{"compound": "AlB2N3", "space_group": "C2/m", "method": "SevenNet-l3i5 (machine-learned potential)", "remark": "doubtful: it includes the strain energy of another functional's geometry", "ΔEf [eV/atom]": -0.95}
{"compound": "BaPbAsI", "space_group": "Pmm2", "method": "GGA-PBE", "ΔEf [eV/atom]": -0.74}